gas-phase dissociative ionization e⁻ + SH(NMe2) → S(NMe2)⁺ + H + 2 e⁻ by ωB97M-V//ωB97X-D3(BJ) (remark: not checked against measurements) -> thermodynamic threshold energy at 0 K 10.62 eV
bare tungsten(110), reaction HfCp2Cl2 → Hf(C5H5)2Cl* + Cl* (HfCp2Cl2 = dichlorobis(cyclopentadienyl)hafnium) at a full inhibitor layer of acetylacetone (enol) (bound by Hacac → C5H7O2* + ½ H2; 2.7 per nm²), slab cell with a surface area of 1.48 nm² by rev-vdW-DF2//r2SCAN+rVV10 (remark: not checked against measurements; other bonds change too; the inhibitors move aside, over an unknown barrier) -> ΔE_TS (vs. separated reactants) 0.21 eV, surface reaction barrier starting from the adsorbed state 0.66 eV
Sr-doped polar orthorhombic HfO2 (Pca2₁) with Sr on 6.25% of cation sites and charge-compensating vacancies on 3.12% of O sites, biaxially strained (0%) (001) film, one Hf30Sr2O62 special quasi-random supercell, monodomain state, direction 1 the long axis and direction 3 the polar axis, with P measured from fluorite by r2SCAN+rVV10 -> clamped-ion contribution to the piezoelectric constant e33 0.53 C m⁻², internal-strain contribution to the piezoelectric constant e33 -1.92 C m⁻², unrelaxed-ion elastic constant C33 426 GPa
BaTiO3 in the perovskite structure with 1 Y and 1 F substituting for Ti and O, respectively, per 8 f.u., stress-free P1 cell, most stable ordering found, pseudocubic frame with a ≤ b ≤ c by LDA (remark: not checked against measurements) -> lattice parameter a 3.990 angstrom, b-axis length 4.008 angstrom, lattice parameter c 4.025 angstrom, volume per f.u. 64.35 Å3, average cation–anion–cation bond angle between linked octahedra 172.5 degrees, maximum absolute deviation of the lattice angles α, β, γ from 90° 0.2 degrees
C2H5(a) → C2H4(a) + H(a) on the Al-terminated (001) face of θ-CuAl2 by harmonic transition-state theory on rev-vdW-DF2 (remark: this method missed its lab check on barriers) -> log10(k_f/s⁻¹) at 200 °C 0.6, log10(k_f/s⁻¹) at 300 °C 2.7, log10(k_f/s⁻¹) at 400 °C 4.2, log10 of the backward rate constant in site⁻¹ s⁻¹ at 300 °C and unit coverages 4.4
ZrO2 in the monoclinic P21/c phase with cation-site fractions of 12.5% Y and 6.25% Ge and a compensating O-site vacancy fraction of 3.12%, σ = 0, single SQS configuration, Zr26Y4Ge2O62 by r2SCAN+rVV10 -> effective coordination number of O 3.2, mean bond distance of O to its bonded neighbours 2.118 angstrom
perovskite BaSnO3, (110) film at +2% biaxial strain, space group Ibam, pseudocubic axes a ≤ b by LDA (remark: the same calculation in PBEsol on the r2SCAN+rVV10 structure missed its lab check; the gap is narrow, which makes responses unsure) -> ε_∞ along a 4.96, optical dielectric constant along the b axis 4.96, high-frequency relative permittivity parallel to the c axis 5.00
h-BN (P63/mmc), iridium-on-boron substitution by HSE (remark: spin-orbit coupling matters here, and is left out; less sure for a partly filled d or f shell; a charge may not be stable; the host's gap may be too narrow) -> transition level ε(2+/+) measured from the VBM 0.26 eV, transition level ε(2+/+) measured down from the CBM 5.26 eV
cyclo-CH2CH2CH2CH2CH2CH2CHCH adsorbed on the Al/Ir-terminated IrAl(110) surface by rev-vdW-DF2 -> ΔE_ZPE,ads 0.03 eV, q_ads (Bader) -0.18 e, work function shift on adsorption at 1 adsorbate per 1.02 nm² -0.91 eV, highest-frequency harmonic mode of the adsorbate 2975 cm⁻¹
shorted BaTiO3-based FeCAP (P4mm phase, (001) orientation) with Ir(001) electrodes, 17 cation planes thick, ending in TiO2, fcc Ir strained to fit the film, abrupt single-domain model by PBEsol on r2SCAN+rVV10 geometries (remark: the same calculation in HSE06 missed its lab check; carriers spilled into the film in r2SCAN+rVV10, so barriers and fields reflect a pinned band edge, not the interface) -> electron Schottky barrier height with polarization pointing away from the interface 0.25 eV, E_C − E_F at the interface that the polarisation points towards -0.33 eV, p-type Schottky barrier with polarisation pointing away from the interface 1.55 eV, hole SBH at the interface on the head side of the polarization vector 2.14 eV
dissociation of an isolated SiBr3 molecule into SiBr2 and Br⁻ upon capture of a free electron by PBE0-D3(BJ)//ωB97X-D3(BJ) (remark: not checked against measurements) -> thermodynamic threshold energy at 0 K -0.90 eV
free-standing ZrO2 slab (parent phase: tetragonal P42/nmc, orientation: (110), cation layers: 6), reference cell for hkl: 3.6 × 3.6 × 5.2 Å, adsorbate loading per face: 2 HCl per 26 Å² by HSE06 on r2SCAN+rVV10 geometries (remark: not checked against measurements; it may have no barrier to the lower form; sensitive to the arrangement of H; only metastable) -> abs(E_vac(top face) − E_vac(bottom face)) 0.01 eV, IP − IP_bare (each from the bulk valence band edge and averaged over both faces) 0.90 eV